Computed values

alpha-MoB₂ [P6/mmm, #191], +1.5% equibiaxial strain in (112̄0); WC; density of states within about 0.2 eV of the Fermi energy: 0.505 states/eV per atom; Fermi-surface average of v_F: 6.284 10⁵ m/s; E(ε) − E(0): 7.503 meV atom⁻¹; mean in-plane stress σ_∥ (positive = tensile): 9.132 GPa
Co₂La₃O₇ [Cmcm, #63]; PBE+U; atomic volume: 13.1 Å^3/atom
Mn₃TlF₇ [Imma, #74]; PBE+U; formation energy: -2.75 eV atom⁻¹
AuCrSc₂C [Cmmm, #65], parallel spins; HSE; net magnetic moment μ: 0.53 μB per atom
Si₅Sn [Cmmm, #65]; GGA-PBEsol; atomic volume: 16.8 Å^3/atom
NdAlSi2 [P-3m1]; GAM; net magnetic moment μ: 0.95 μB per atom
PdPtNi4B2 [Amm2], +0.8% biaxial strain in the (001) plane; GGA-PBEsol; density of states within about 0.2 eV of the Fermi energy: 0.679 states/eV per atom; E(ε) − E(0): 1.229 meV atom⁻¹; mean in-plane stress σ_∥ (positive = tensile): 2.361 GPa
WCsSO₆ [P312, #149]; PET-OMat-S (machine-learned potential); bulk modulus B_0: 63 GPa
WRu8 [I4/mmm], +4.5% shear strain between [001] and [110]; r²SCAN; density of states within about 0.2 eV of the Fermi energy: 1.058 states/eV per atom; E(ε) − E(0): 20.51 meV atom⁻¹; shear stress σ_s: 10.59 GPa
BaYPt4 [F-43m]; HSE; theoretical bandgap: 0.00 eV
scheelite-type SrMoO4 [I41/a], at 12 GPa; r²SCAN; average electron effective mass: 2.99 m₀
SnTi₂Ca₂O₈ [C2/m, #12], +3% axial strain along [001] at fixed cross-section; HSE; theoretical bandgap: 4.69 eV
TiZrN2 [C2/m]; r²SCAN; average distance from the Ti site to its 6 nearest neighbors: 2.176 angstrom
Co₂MnMg [R3̄m, #166]; GGA-PBEsol (remark: doubtful); atomic volume: 11.8 Å^3/atom
CuPt₆Zr [P4/mmm, #123], external pressure of 4 GPa; PBEsol+SOC; density of states within about 0.2 eV of the Fermi energy: 0.861 states/eV per atom
InSbCl₆ [C2/m, #12]; PET-MAD-S 1.6 (machine-learned potential); lowest zone-center optical phonon frequency (negative if imaginary): -58.04 cm⁻¹
NiCoGeSi₃ [R3m, #160]; MACE-MPA-0 (machine-learned potential); bulk modulus B_0: 158 GPa
Ca3Ag3BiP2 [P-6]; GGA-PBEsol; atomic volume: 21.2 Å^3/atom
Fe2AlSe2 [I4/mmm]; PET-OMat-S (machine-learned potential) (remark: without LO-TO splitting); top zone-centre optical mode: 261 cm⁻¹
Ga₂Pb₂O₅ [Immm, #71], at the lattice parameters of Pb₂Al₂O₅; evGW0@PBEsol; theoretical lowest direct bandgap: 3.696 eV
ordered SnS₁.₅Se₀.₅ [Pm, #6]; PET-OMat-S+D3(BJ) (machine-learned potential); energy relative to the ordered P1̄ structure: 2.166 meV atom⁻¹
SnSr₂Te₃ [P3̄m1, #164]; MVS; average electron effective mass: 0.40 m₀
L12 Pt₃Fe; PBEsol+DMFT (remark: not the ground state); largest lasting magnetic moment of any d shell in the paramagnetic regime: 2.923 μB; max. instantaneous d moment: 3.060 μB
GeSSe [P6₃mc, #186]; LAK; theoretical lowest direct bandgap: 0.935 eV
BiNiPbF [P4/nmm, #129], -0.75% axial strain in the [001] direction; GGA-PBEsol; mean transverse normal strain: 0.364 %
WTaCr₂N₄ [P3m1, #156]; GGA-PBEsol; atomic volume: 11.0 Å^3/atom
SnAt₂ [P6₃mc, #186]; rev-vdW-DF2; formation energy: -0.60 eV atom⁻¹
kyanite (Al2SiO5) [P-1], -2.4% uniaxial strain along [100]; r²SCAN; longest O bond length in the first coordination shell: 1.976 angstrom; mean transverse normal strain: 0.450 %
Al₄RhCoIr [Amm2, #38], +2% equibiaxial strain in (001); PET-OMat-S (machine-learned potential); E(ε) − E(0): 10.22 meV atom⁻¹; mean in-plane stress σ_∥ (positive = tensile): 5.455 GPa
CsBaP [P4/nmm]; DFT-LDA; formation energy: -0.74 eV atom⁻¹
TiMn₂ZnO₆ [R3, #146]; PET-OMat-S (machine-learned potential); bulk modulus B_0: 139 GPa
Ca₄SbBr₅ [C2/m, #12]; r²SCAN; average electron effective mass: 0.48 m₀